First-principles data

an adlayer of PF3 on Al/Co-terminated CoAl(110), 0.91 nm² cell by rev-vdW-DF2 (remark: at best metastable in rev-vdW-DF2; a forced packing, past saturation) -> work function at a coverage of 7.7 per nm² 5.54 eV, average Bader charge per adsorbate at a coverage of 7.7 nm⁻² -0.25 e
pristine Pt(110) surface, 0.87 nm² surface cell by r2SCAN+rVV10 (remark: its electronic state is in doubt; r2SCAN+rVV10's magnetism here may be an artefact) -> electron work function 5.34 eV
pseudomorphic Ru on fcc Co(100), 2 monolayers by r2SCAN+rVV10 -> electron work function 5.14 eV, shortest distance between the first layer and substrate Co atoms 2.62 angstrom, QTAIM (Bader) charge per atom of the first layer -0.03 e, magnitude of the Hirshfeld spin moment per top-layer atom 0.12 Bohr magnetons, d-band center of the topmost atomic layer (EF = 0) -1.76 eV
bare Mo(110), full inhibitor layer of methanethiol (bound by MeSH → CH3S* + ½ H2), 1.54 nm² cell, 7.8 molecules per nm² by r2SCAN+rVV10 (remark: its electronic state is in doubt) -> workfunction 2.42 eV
Rh (Fm-3m), free-standing 1.1 nm thick (111) film, 5 atomic layers, with 8 F atoms/nm² adsorbed in an ordered layer on the top face by RPBE on rescaled r2SCAN geometries (remark: this method missed its lab check on elements' work functions) -> work function Φ averaged over both faces 5.76 eV
niobium monoarsenide (I41md), unsupported Ø 1.25 nm nanowire with [100] axial orientation, made, 24 atoms per unit cell, composition Nb12As12 by PBEsol on rescaled r2SCAN geometries (remark: this method missed its lab check on elements' work functions; partly reconstructed from the ideal cut) -> Φ 4.39 eV
pseudomorphic Pd on Au(111), 1 monolayer by r2SCAN+rVV10 -> electron work function 5.21 eV, shortest distance between the first layer and substrate Au atoms 2.78 angstrom, QTAIM (Bader) charge per atom of the first layer -0.01 e, magnitude of the Hirshfeld spin moment per top-layer atom 0.00 Bohr magnetons, d-band center of the topmost atomic layer (EF = 0) -1.51 eV
pseudomorphic W on Ta(100), 2 monolayers by r2SCAN+rVV10 -> electron work function 4.13 eV, shortest distance between the first layer and substrate Ta atoms 2.86 angstrom, QTAIM (Bader) charge per atom of the first layer -0.25 e, magnitude of the Hirshfeld spin moment per top-layer atom 0.49 Bohr magnetons, d-band center of the topmost atomic layer (EF = 0) 0.09 eV
an adlayer of TaCp on Si-terminated TaSi2(10-12), 1.53 nm² cell by rev-vdW-DF2 -> work function at a coverage of 0.7 per nm² 4.32 eV, average Bader charge per adsorbate at a coverage of 0.7 nm⁻² 0.73 e, work function at a coverage of 1.3 per nm² 4.01 eV, average Bader charge per adsorbate at a coverage of 1.3 nm⁻² 0.67 e
pristine W(110), full inhibitor layer of butyl(dimethylamino)dimethylsilane (bound by SiMe2(nBu)(NMe2) → SiC8H20N* + ½ H2), inhibitor coverage 2.0 nm⁻² (molecules), 1.48 nm² cell by r2SCAN+rVV10 -> workfunction 2.85 eV
tantalum monoarsenide (I41md), freestanding (100) thin film (t = 1.72 nm), number of atomic layers N = 10 by PBEsol on rescaled r2SCAN geometries (remark: this method missed its lab check on elements' work functions) -> Φ 4.75 eV
Mg lattice-matched in-plane to an Mo(100) substrate, 1-ML overlayer by r2SCAN+rVV10 (remark: the slab's magnetism may be an artefact) -> electron work function 3.18 eV, shortest distance between the first layer and substrate Mo atoms 2.85 angstrom, QTAIM (Bader) charge per atom of the first layer 1.29 e, magnitude of the Hirshfeld spin moment per top-layer atom 0.00 Bohr magnetons
C overlayer of adatoms on Si-terminated Mo5Si3(110), surface cell area 1.01 nm² by rev-vdW-DF2 (remark: the surface itself rearranges) -> work function at a coverage of 12.9 per nm² 5.39 eV, average Bader charge per adsorbate at a coverage of 12.9 nm⁻² -1.80 e
adlayer of tmeda on Si-terminated NiSi2(111), 1.54 nm² cell, tmeda: tetramethylethylenediamine by rev-vdW-DF2 -> work function at a coverage of 0.7 per nm² 3.23 eV, average Bader charge per adsorbate at a coverage of 0.7 nm⁻² 0.03 e, work function at a coverage of 1.3 per nm² 2.41 eV, average Bader charge per adsorbate at a coverage of 1.3 nm⁻² -0.01 e, work function at a coverage of 2.6 per nm² 2.15 eV, average Bader charge per adsorbate at a coverage of 2.6 nm⁻² -0.06 e
adlayer of Me-amd on Al-terminated RuAl(100), 1.07 nm² cell, Me-amd: N,N'-dimethylacetamidinate by rev-vdW-DF2 -> work function at a coverage of 3.7 per nm² 1.81 eV, average Bader charge per adsorbate at a coverage of 3.7 nm⁻² -1.01 e
H-covered Al(100) at a coverage of 18.9 H atoms/nm², starting from the clean surface, 1.27 nm² surface cell by rev-vdW-DF2//r2SCAN+rVV10 (remark: r2SCAN+rVV10 missed its lab check on level shifts) -> electron work function 4.33 eV, change in surface work function compared with the surface before modification -0.11 eV
Al3Ti (I4/mmm), free-standing 1.07 nm thick (001) film, D022 structure, 5 atomic layers, both faces Al-terminated by RPBE on rescaled r2SCAN geometries (remark: this method missed its lab check on elements' work functions) -> Φ 4.15 eV
CO adsorbed on Al/Ni-terminated NiAl(110), surface cell area 0.94 nm² by rev-vdW-DF2 (remark: a forced packing, past saturation) -> work function at a coverage of 14.9 per nm² 5.97 eV, average Bader charge per adsorbate at a coverage of 14.9 nm⁻² -0.40 e, work function at a coverage of 17.0 per nm² 5.68 eV, average Bader charge per adsorbate at a coverage of 17.0 nm⁻² -0.34 e
TiN (Fm-3m), free-standing 1.21 nm diameter [110] nanowire, 36 atoms per repeat, as Ti18N18 by RPBE on rescaled r2SCAN geometries (remark: this method missed its lab check on elements' work functions) -> Φ 3.91 eV
copper dialuminide (I4/mcm), freestanding (110) thin film (t = 0.57 nm), 5 atomic layers, symmetric Al termination, as-cut d12 = 1.35 Å to the subsurface Al layer by PBEsol on rescaled r2SCAN geometries (remark: this method missed its lab check on elements' work functions) -> Φ 4.42 eV
elemental tantalum (Im-3m), freestanding (110) thin film (t = 1.17 nm), 5 layers of atoms, upper face decorated with ordered oxygen adatoms at an areal density of 6.5 nm⁻² by DFT (r2SCAN) (remark: this method missed its lab check on elements' work functions) -> work function Φ averaged over both faces 4.77 eV
Al(CH3) adsorbed on Ir(111), surface cell area 1.03 nm² by rev-vdW-DF2 (remark: at best metastable in rev-vdW-DF2; a forced packing, past saturation) -> work function at a coverage of 12.6 per nm² 3.52 eV, average Bader charge per adsorbate at a coverage of 12.6 nm⁻² 1.27 e
single Mn atom on freestanding pristine graphene, adsorbed state, 72-atom supercell of the sheet by r2SCAN+rVV10 -> work function on the side with the atom 3.60 eV
adlayer of CuCp on Cu(111), surface cell area 1.41 nm² by rev-vdW-DF2 -> work function at a coverage of 0.7 per nm² 4.82 eV, average Bader charge per adsorbate at a coverage of 0.7 nm⁻² 0.02 e, work function at a coverage of 1.4 per nm² 4.47 eV, average Bader charge per adsorbate at a coverage of 1.4 nm⁻² -0.07 e, work function at a coverage of 2.1 per nm² 4.30 eV, average Bader charge per adsorbate at a coverage of 2.1 nm⁻² -0.11 e
pseudomorphic Pb/ML-MoS2, where ML denotes a single layer of MoS2, 2 ML thick by r2SCAN+rVV10 -> electron work function 3.48 eV, shortest distance between the first layer and substrate S atoms 3.62 angstrom, QTAIM (Bader) charge per atom of the first layer 0.10 e, magnitude of the Hirshfeld spin moment per top-layer atom 0.00 Bohr magnetons
Os lattice-matched in-plane to an Ti(0001) substrate, 1-ML overlayer by r2SCAN+rVV10 (remark: the slab's magnetism may be an artefact; includes a change of the substrate itself) -> electron work function 4.61 eV, shortest distance between the first layer and substrate Ti atoms 2.36 angstrom, magnitude of the Hirshfeld spin moment per top-layer atom 0.00 Bohr magnetons, d-band center of the topmost atomic layer (EF = 0) -1.24 eV
Al(CH3) adsorbed on Ru(10-15), surface cell area 1.35 nm² by rev-vdW-DF2 (remark: at best metastable in rev-vdW-DF2) -> work function at a coverage of 7.4 per nm² 4.50 eV, average Bader charge per adsorbate at a coverage of 7.4 nm⁻² 1.02 e, work function at a coverage of 10.3 per nm² 4.59 eV, average Bader charge per adsorbate at a coverage of 10.3 nm⁻² 1.08 e
pseudomorphic Al/ML-WS2, where ML denotes a single layer of WS2, 1-ML overlayer by r2SCAN+rVV10 -> electron work function 3.67 eV, shortest distance between the first layer and substrate S atoms 2.56 angstrom, QTAIM (Bader) charge per atom of the first layer 0.30 e, magnitude of the Hirshfeld spin moment per top-layer atom 0.00 Bohr magnetons
single Hf adatom on a free-standing pristine 1H-TaS2 monolayer, adsorbed state, 48-atom supercell of the sheet by rev-vdW-DF2 -> work function on the side with the atom 5.04 eV
pseudomorphic Ni on Ru(0001), 3 monolayers by r2SCAN+rVV10 -> electron work function 4.45 eV, shortest distance between the first layer and substrate Ru atoms 2.56 angstrom, QTAIM (Bader) charge per atom of the first layer 0.00 e, magnitude of the Hirshfeld spin moment per top-layer atom 0.89 Bohr magnetons, d-band center of the topmost atomic layer (EF = 0) -1.63 eV
V lattice-matched in-plane to an Cu(110) substrate, 3 ML thick by r2SCAN+rVV10 -> electron work function 4.04 eV, shortest distance between the first layer and substrate Cu atoms 2.58 angstrom, QTAIM (Bader) charge per atom of the first layer 0.44 e, magnitude of the Hirshfeld spin moment per top-layer atom 1.78 Bohr magnetons, d-band center of the topmost atomic layer (EF = 0) 0.64 eV
Pt lattice-matched in-plane to an Ag(111) substrate, 3 ML thick by r2SCAN+rVV10 -> electron work function 5.73 eV, shortest distance between the first layer and substrate Ag atoms 2.82 angstrom, QTAIM (Bader) charge per atom of the first layer -0.12 e, magnitude of the Hirshfeld spin moment per top-layer atom 0.40 Bohr magnetons, d-band center of the topmost atomic layer (EF = 0) -2.17 eV